| crystal | symmetry | functional | remark | highest zone-center phonon frequency [cm-1] |
|---|---|---|---|---|
| Sc3In2N5 | I4/mmm | DFT (PBE) | without LO-TO splitting | 597 |